Calculated properties

compound; space group; system; experiment; theory; remark; result
beta-Si3N4; P63/m; Os on Si's site, net spin 0 μB at charge -2 and 1 μB at charge -3; -; DD-r2SCAN; "one charge is never the lowest (negative U); the spin is unsure"; "triple acceptor level (−3/−2) above Ev 4.63 eV; triple acceptor level (−3/−2) below Ec 2.32 eV"
α-TeO2; P41212; interstitial N; -; DD-RSH-CAM; "a lower state may be missing; the host's gap may be too wide; this method missed its lab check"; "transition level (0/+3) above Ev 2.02 eV; transition level (0/+3) below Ec 2.91 eV"
Co_W in free-standing monolayer 2H-WS2; -; -; -; r2SCAN+rVV10; such values missed their lab check; "double acceptor level (−2/−1) above Ev 2.28 eV; double acceptor level (−2/−1) below Ec -0.31 eV; ε(-1/-2) vs. vacuum -3.67 eV"
C-type O3Y2; -; boron interstitial defect; -; DD-RSH-CAM; "a lower state may be missing; the host's gap may be too wide; this method missed its lab check"; "donor level (0/+1) above Ev 5.77 eV; donor level (0/+1) below Ec 1.31 eV; acceptor level (−1/0) above Ev 6.12 eV; acceptor level (−1/0) below Ec 0.96 eV"
V_Bi in free-standing monolayer BiOCl; -; -; -; HSE06 hybrid DFT; such values missed their lab check; "double acceptor level (−2/−1) above Ev 1.74 eV; double acceptor level (−2/−1) below Ec 2.03 eV; ε(-1/-2) vs. vacuum -6.44 eV"
Ge_S defect in a free-standing 1T-HfS2 monolayer; -; -; -; r2SCAN+rVV10 + SOC; "a shallow level, mostly set by the cell's size; depends on the cell's size; such values missed their lab check"; "double donor level (+1/+2) above Ev 0.98 eV; double donor level (+1/+2) below Ec 0.58 eV; ε(+2/+1) vs. vacuum -5.66 eV"
3R-MoS2; R3m; sodium-on-molybdenum substitution; -; r2SCAN+rVV10 with HSE06 band edges; -; "acceptor level (−1/0) above Ev 0.23 eV; acceptor level (−1/0) below Ec 1.19 eV; double acceptor level (−2/−1) above Ev 0.86 eV; double acceptor level (−2/−1) below Ec 0.56 eV"
Si-I; -; tungsten interstitial defect, in its lowest form at each charge; Si (Fd-3m): defect level above the valence band 0.4 eV (for W, donor, interstitial W, DLTS); DD-r2SCAN; -; "donor level (0/+1) above Ev 0.32 eV; pressure coefficient of the energy separation from the VBM up to the (+1/0) level -14 meV/GPa; rate of change with pressure of EC − ET for the (+1/0) level -3 meV/GPa"
monoclinic HfO2; P21/c; B on O's site, on the 4e site with 3 Hf + 1 O neighbours at a mean 2.19 Å; -; G0W0@r2SCAN + r2SCAN relaxation energies; "a charge may not be stable; the host's gap may be too narrow; not converged with the cell's size; not checked against measurements"; "donor level (0/+1) above Ev 4.72 eV; acceptor level (−1/0) above Ev 4.66 eV; triple acceptor level (−3/−2) above Ev 4.91 eV"
α-quartz O2Si; P3221; platinum interstitial defect; -; r2SCAN with HSE06 band edges; "a lower state may be missing; spin-orbit coupling matters here, and is left out; less sure for a partly filled d or f shell; an unsure finite-size correction; the host's gap may be too narrow"; "double donor level (+1/+2) above Ev 1.59 eV; double donor level (+1/+2) below Ec 6.20 eV"
rutile F2Mg; P42/mnm; chlorine interstitial defect; -; r2SCAN with HSE06 band edges; "a lower state may be missing; the guest may have taken a host atom's site; an unsure finite-size correction; the carriers may be the host's own; a charge may not be stable; the host's gap may be too narrow"; "double donor level (+1/+2) above Ev 1.28 eV; double donor level (+1/+2) below Ec 8.18 eV"
Sn_Mo in free-standing monolayer 2H-MoSe2; -; -; -; dielectric-dependent range-separated hybrid r2SCAN; such values missed their lab check; "double acceptor level (−2/−1) above Ev 2.11 eV; double acceptor level (−2/−1) below Ec 0.32 eV; ε(-1/-2) vs. vacuum -3.87 eV"